Computed values

amorphous In-Ga-Zn-O (In:Ga:Zn = 4:1:1), O atom (bonded to 2 In, 1 Ga and 1 Zn; 3.42 Å from the defect) at interstitial H (charge -1; as a hydroxyl; nearest metals Zn at 2.4 Å, In at 2.5 Å, Zn at 2.7 Å, In at 2.8 Å and In at 3.0 Å) by LAK on r2SCAN geometries (remark: such values missed their lab check; a learned potential made the glass; it may ionize in a larger cell; metals trap two of the electrons, and in HSE06 such forms are almost never as stable as charge +1) -> ¹⁷O QCC (C_Q) 2.38 MHz
amorphous In-Ga-Zn-O (In:Ga:Zn = 3:2:1), O atom (bonded to 3 In and 1 Zn; 2.79 Å from the defect) at an O vacancy with one H 2.4 Å away (charge -1; as H on metal; the missing O was bonded to 1 In, 1 Ga and 2 Zn; the metals nearest to the vacant site are In at 1.7 Å, In at 1.9 Å, Ga at 2.5 Å, In at 2.5 Å and In at 3.4 Å) by DFT-r2SCAN (remark: such values missed their lab check; a learned potential made the glass; it may ionize in a larger cell; metals trap two of the electrons, and in HSE06 such forms are almost never as stable as charge +1) -> ¹⁷O QCC (C_Q) -2.08 MHz, EFG asymmetry parameter η 0.78
amorphous indium gallium oxide with an atomic In:Ga ratio of 1:2, O atom (bonded to 1 In and 2 Ga at 1.81 to 2.20 Å) (the lower in coupling of 2 such), defect-free, quenched sample 6 by r2SCAN with semicore states (remark: such values missed their lab check; a learned potential made the glass) -> ¹⁷O QCC (C_Q) 5.09 MHz
amorphous In-Ga oxide (In:Ga = 1:5), O atom (bonded to 1 In and 2 Ga at 1.80 to 2.18 Å), defect-free, quenched sample 3 by LAK on r2SCAN geometries (remark: such values missed their lab check; a learned potential made the glass) -> ¹⁷O QCC (C_Q) 4.10 MHz